Crystal, Case, Theory, Remark, D(0 K) [eV]
gas-phase fragmentation of the Sn(SiH3)3⁻ anion to Sn(SiH3)2⁻ and neutral SiH3, -, ωB97M-V//ωB97X-D3(BJ), not checked against measurements, 2.68
gas-phase dissociation AsCl2(SMe)⁻ → AsCl(SMe)⁻ + Cl, -, ωB97M-V//ωB97X-D3(BJ), not checked against measurements, 2.98
the gas-phase dissociation ZnFCl⁻ → ZnF⁻ + Cl, -, ωB97M-V//ωB97X-D3(BJ), not checked against measurements, 3.43
gas-phase dissociation AlMe2(NCO)⁻ → AlMe2 + NCO⁻, -, ωB97M-V//ωB97X-D3(BJ), not checked against measurements, 2.31
gas-phase dissociation Co(acac)2⁺ → Co(acac)⁺ + acac, acac: acetylacetonato, ωB97M-V//ωB97X-D3(BJ), not checked against measurements, 3.38
gas-phase dissociation InCl2(OEt)⁺ → InCl2 + OEt⁺ (rearranged), -, ωB97M-V//ωB97X-D3(BJ), not checked against measurements; the ion is at best metastable, -0.19
gas-phase dissociation Ga(SMe)3⁺ → Ga(SMe)2 + SMe⁺, -, ωB97M-V//ωB97X-D3(BJ), not checked against measurements, 3.90
the gas-phase dissociation Ta(OMe)3⁺ → Ta(OMe)2⁺ + OCH3, -, ωB97M-V//ωB97X-D3(BJ), not checked against measurements; a ground state's spin is unsure, 5.61
gas-phase dissociation InH2Me⁻ → InH2 + CH3⁻, -, ωB97M-V//ωB97X-D3(BJ), not checked against measurements, 3.08
the gas-phase dissociation PtO(OH)2⁻ → PtO(OH) + OH⁻, -, ωB97M-V//ωB97X-D3(BJ), not checked against measurements, 3.27
gas-phase dissociation VO(OiPr)⁻ → VO⁻ + OiPr, -, ωB97M-V//ωB97X-D3(BJ), not checked against measurements, 4.21
gas-phase dissociation TeCl(NHMe)⁻ → TeCl⁻ + NHMe, -, ωB97M-V//ωB97X-D3(BJ), not checked against measurements, 1.29
the gas-phase dissociation Zr(vinyl)Cl3⁺ → Zr(vinyl)Cl2 + Cl⁺, -, ωB97M-V//ωB97X-D3(BJ), not checked against measurements, 8.46
gas-phase dissociation AlMe(OH)2⁻ → Al(OH)2⁻ + CH3, -, ωB97M-V//ωB97X-D3(BJ), not checked against measurements; the ion is at best metastable, 2.02
the gas-phase dissociation ZrCl3(NC4H8)⁺ → ZrCl2(NC4H8) + Cl⁺, ligand: pyrrolidino, ωB97M-V//ωB97X-D3(BJ), not checked against measurements, 9.76
gas-phase dissociation SiCl2(NEt2)⁺ → SiCl(NEt2) + Cl⁺, -, ωB97M-V//ωB97X-D3(BJ), not checked against measurements, 9.16
gas-phase dissociation InMe(OSiH3)⁺ → InMe⁺ + SiH3O, -, ωB97M-V//ωB97X-D3(BJ), not checked against measurements, 3.40
dissociation of SbOF2⁻ into SbF2⁻ and O in the gas phase, -, ωB97M-V//ωB97X-D3(BJ), not checked against measurements, 5.56
gas-phase dissociation SnEtCl⁻ → SnEt + Cl⁻, -, ωB97M-V//ωB97X-D3(BJ), not checked against measurements, 1.64
gas-phase fragmentation reaction [TaO(NH2)2]⁺ → [NH2]⁺ + TaO(NH2), -, ωB97M-V//ωB97X-D3(BJ), not checked against measurements; spin-contaminated, 8.59
the gas-phase dissociation ZnMe(SiMe3)⁺ → Zn(SiMe3) + CH3⁺, -, ωB97M-V//ωB97X-D3(BJ), not checked against measurements, 5.01
gas-phase dissociation Rh(iPr-amd)(CO)2⁻ → Rh(iPr-amd)(CO)⁻ + CO, "iPr-amd: N,N'-diisopropylacetamidinato", ωB97M-V//ωB97X-D3(BJ), not checked against measurements, 1.21
gas-phase dissociation CoCp(CNMe)⁺ → CoCp + CNMe⁺, CNMe: methyl isocyanide, ωB97M-V//ωB97X-D3(BJ), not checked against measurements, 7.24
gas-phase dissociation CF3CH2OCF2CHF2⁻ (in loosely held pieces) → CHF2CF2OCH2 + CF3⁻, "parent molecule: 1,1,2,2-tetrafluoroethyl 2,2,2-trifluoroethyl ether", ωB97M-V//ωB97X-D3(BJ), not checked against measurements, 3.11